{"compound": "Cd3HgSe4", "space_group": "No. 31", "system": "Ga_{Hg} defect, substituted fraction x = 1/4", "method": "r²SCAN", "a-axis length [Å]": 8.680, "b [Å]": 7.512, "c lattice constant [Å]": 7.105, "average distance from the dopant site to its 4 nearest neighbors [Å]": 2.467, "relative change in mean atomic volume [%]": -0.287}
{"compound": "CdAl2SnO6", "space_group": "No. 146", "system": "Na_{Cd} defect, substituted fraction x = 1/7", "method": "r²SCAN", "a-axis length [Å]": 5.135, "c lattice constant [Å]": 13.44, "average distance from the dopant site to its 3 nearest neighbors [Å]": 2.211, "relative change in mean atomic volume [%]": -0.264}
{"compound": "Cu2ZnSiS2Se2", "space_group": "Fmm2", "system": "B substituting for Si, 1 in 4", "method": "r²SCAN", "a-axis length [Å]": 7.431, "b [Å]": 7.595, "c lattice constant [Å]": 10.77, "average distance from the dopant site to its 4 nearest neighbors [Å]": 2.029, "relative change in mean atomic volume [%]": -2.381}
{"compound": "YSc4", "space_group": "No. 139", "method": "r²SCAN", "a-axis length [Å]": 3.381, "c lattice constant [Å]": 23.27}
{"compound": "Zr2Pd9Ag", "space_group": "No. 123", "system": "Ni_{Pd} defect (site 3 of 4), substituted fraction x = 1/18", "method": "PBEsol", "a-axis length [Å]": 3.946, "c lattice constant [Å]": 11.81, "average distance from the dopant site to its 12 nearest neighbors [Å]": 2.756, "relative change in mean atomic volume [%]": -0.983}
{"compound": "KGeH3", "space_group": "No. 31", "method": "PBEsol", "a-axis length [Å]": 6.986, "b [Å]": 4.531, "c lattice constant [Å]": 5.349}
{"compound": "Co2AlSi2", "space_group": "No. 164", "system": "As_{Co} defect, substituted fraction x = 1/12", "method": "r²SCAN", "a-axis length [Å]": 3.961, "c lattice constant [Å]": 4.587, "average distance from the dopant site to its 11 nearest neighbors [Å]": 2.619, "relative change in mean atomic volume [%]": 3.571}
{"compound": "SrPt3Si2", "space_group": "No. 191", "system": "In_{Si} defect, substituted fraction x = 1/12", "method": "r²SCAN", "a-axis length [Å]": 5.718, "c lattice constant [Å]": 3.796, "average distance from the dopant site to its 6 nearest neighbors [Å]": 2.711, "relative change in mean atomic volume [%]": 1.672}